## α-Al₂O₃ (R3̄c), complex formed by calcium replacing aluminum and the copper interstitial, charge -1, spin 1/2, about C3 symmetry, nucleus: O with 4 Al at 1.80 to 2.00 Å, 4.42 Å from the atom with the most spin, mean of 3 alike
PBEsol on HSE06 geometries results
remark: this charge is never the stable one
¹⁷O isotropic hyperfine coupling constant: -18.2 MHz
¹⁷O dipolar hyperfine coupling T (A∥ = a_iso + 2T): -0.57 MHz
Voronoi spin population of the atom: 0.006 electrons